Computed values

diamond cubic Si (Fd-3m, no. 227), complex formed by a substitutional S impurity and a substitutional Bi impurity, N↑ − N↓ equivalent to 0 μB at q = +1 and 1 μB at q = 0 | HSE06 (remark: it has rearranged away from the named sites; such values missed their lab check) | emission bandwidth at 0 K for hole capture by a center of charge 0 0.08 eV
sapphire (Al2O3), interstitial Ta, N↑ − N↓ equivalent to 1 μB at q = +2 and 2 μB at q = +1 | HSE06 (remark: one charge is never the lowest (negative U); such values missed their lab check) | luminescence band width at 0 K for capture of an electron by the defect with charge +2 0.75 eV | emission bandwidth at 0 K for hole capture by a center of charge +1 0.74 eV
wurtzite GaN (P6_3mc, no. 186), complex formed by a Ga vacancy and Al at the Ga position, N↑ − N↓ equivalent to 2 μB at q = -1 and 1 μB at q = -2 | DD-r2SCAN (remark: such values missed their lab check) | luminescence band width at 0 K for capture of an electron by the defect with charge -1 0.42 eV | emission bandwidth at 0 K for hole capture by a center of charge -2 0.38 eV
4H-SiC (P6_3mc, no. 186), complex formed by interstitial H and vanadium at the Si position, at the k site of Si, total magnetic moment 1 μ_B for q = -1 and 2 μ_B for q = -2 | DD-r2SCAN (remark: such values missed their lab check) | luminescence band width at 0 K for capture of an electron by the defect with charge -1 0.42 eV | emission bandwidth at 0 K for hole capture by a center of charge -2 0.42 eV
2H-AlN, Na at the Al position, N↑ − N↓ equivalent to 2 μB at q = 0 and 1 μB at q = -1, higher-lying local minimum at q = -1 | r2SCAN (remark: such values missed their lab check) | luminescence band width at 0 K for capture of an electron by the defect with charge 0 0.41 eV | emission bandwidth at 0 K for hole capture by a center of charge -1 0.40 eV
monoclinic HfO2 (P21/c), Ba on Hf's site next to interstitial H, net spin 1 μB at charge -2 and 0 μB at charge -3 | HISS (remark: one charge is never the lowest (negative U); one vibration describes it poorly; the host also self-traps holes; such values missed their lab check) | emission bandwidth at 0 K for hole capture by a center of charge -3 0.49 eV
β-Si3N4 (P63/m), C on Si's site next to C on Si's site, net spin 0 μB at charge 0 and 1 μB at charge -1, in a metastable form at charge 0 | r2SCAN (remark: one charge is never the lowest (negative U); the pair isn't bound at some charges; such values missed their lab check) | luminescence band width at 0 K for capture of an electron by the defect with charge 0 0.61 eV | emission bandwidth at 0 K for hole capture by a center of charge -1 0.65 eV
beta-Ga2O3, complex formed by a Ga vacancy and Hf at the Ga position, on Ga bonded to 4 O at 1.84 Å on average and Ga bonded to 4 O at 1.84 Å on average, magnetization 1 μB per cell at charge -1 and 0 μB per cell at charge -2, not the lowest-energy form at charge -2 | HISS (remark: it has rearranged away from the named sites; one charge is never the lowest (negative U); the host also self-traps holes; such values missed their lab check) | emission bandwidth at 0 K for hole capture by a center of charge -2 0.59 eV